Calculated properties

r2SCAN+rVV10 run on a 3-atom Nb cluster on graphene, lowest flat-lying form finished: minimum intra-cluster Nb-Nb bond length = 2.40 angstrom, min. distance to a surface carbon atom = 2.24 angstrom, Q_Bader of the cluster = 1.43 e, net Hirshfeld spin moment of the cluster = 0.9 Bohr magnetons, cluster–substrate binding energy excluding the relaxation of the detached cluster (positive = bound) = 3.37 eV